Calculated properties

Ag2MgGeSe4 in I-4 by Boltzmann equation in r2SCAN+rVV10 -> off-diagonal share of the lattice thermal conductivity at 300 K from r2SCAN Boltzmann transport 35.33 %, max-to-min anisotropy ratio of the phonon thermal conductivity at 300 K from r²SCAN BTE calculations 1.09, lattice thermal conductivity along the least conductive direction at 300 K (BTE, r2SCAN) 0.39 W/(m K), mean relative phonon linewidth at 300 K (BTE, r2SCAN) 7.79 %, isotropic average of the lattice thermal conductivity tensor at 300 K (Boltzmann transport, r2SCAN meta-GGA) 0.42 W/(m K)
Mo2SbAs3O12 in Pm by Boltzmann equation in r2SCAN -> off-diagonal share of the lattice thermal conductivity at 300 K from r2SCAN Boltzmann transport 12.30 %, max-to-min anisotropy ratio of the phonon thermal conductivity at 300 K from r²SCAN BTE calculations 1.93, lattice thermal conductivity along the least conductive direction at 300 K (BTE, r2SCAN) 2.46 W/(m K), mean relative phonon linewidth at 300 K (BTE, r2SCAN) 2.44 %, isotropic average of the lattice thermal conductivity tensor at 300 K (Boltzmann transport, r2SCAN meta-GGA) 3.48 W/(m K)